{"formula": "Bi4Ti3O12", "sg": "I4/mmm", "measured": "Bi4Ti3O12 (phase not stated): band gap 3.1 eV", "xc": "GW (G₀W₀@r2SCAN)", "calculated band-gap energy [eV]": 2.61}